Task: estimate the rev-vdW-DF2 result for AlF<sub>2</sub> adsorbed on the Al/Co-terminated CoAl(110) surface.
Answer: smallest bond length between Al of the adsorbate and Co of the surface 2.45 Å, shortest bond between an Al atom of the adsorbate and an Al atom of the surface 2.67 Å, smallest bond length between F of the adsorbate and Al of the surface 1.98 Å and maximum Al–F bond distance in the adsorbate 1.79 Å

Task: estimate the rev-vdW-DF2 result for AlMeCl2 adsorbed on bare Co(0001) (coverage 1.19 per nm², reacted: split into AlCH3 (on Co) and 2 × Cl (on Co), 2 Al-Cl bonds opened).
Answer: shortest Al_ads–Co_surf bond distance 2.41 Å